Q: What does HSE06 on r²SCAN geometries give for an O atom (bonded to 2 Ga and 1 Zn; 2.90 Å from the defect) at an O vacancy (charge +2; the missing O was bonded to 1 In, 1 Ga and 2 Zn; nearest metals In at 2.2 Å, Ga at 2.4 Å, Zn at 2.4 Å, Zn at 2.5 Å and In at 3.6 Å) in a-InGaZnO4 cooled at a rate of 270 × 10¹² K/s (remark: such values missed their lab check; a learned potential made the glass)?
A: The C_Q(¹⁷O) is 5.41 MHz.